When ZnO (P63mc) is measured, the thermal conductivity is 60 W/(m K) (wurtzite, 300 K). Calculations on wurtzite ZnO (P63mc) (temperature: 300) with Boltzmann equation in the hybrid HSE06 yield a direction-averaged lattice thermal conductivity κ_lat at 300 K from the HSE06 phonon BTE of 56.71 W m⁻¹ K⁻¹, a HSE06 Boltzmann-transport lattice thermal conductivity κ_l along the poorest-conducting direction at 300 K of 55.74 W m⁻¹ K⁻¹, a ratio of κ_L along the most conductive direction to that along the least conductive at 300 K (Boltzmann transport, HSE06) of 1.05, a HSE06-BTE average phonon linewidth normalized by frequency at 300 K of 0.90 % and a proportion of lattice thermal conductivity due to interband phonon tunnelling at 300 K (Boltzmann transport, HSE06) of 0.16 %. With r²SCAN, we obtain for trigonal Ti4MoAl (P3m1) a ρ of 5.26 g cm⁻³, an E_hull (compound itself excluded from the hull) of 39 meV/atom, an atomization energy per atom of 4.85 eV atom⁻¹ and a Fermi-level density of states of 0.60 per eV per atom.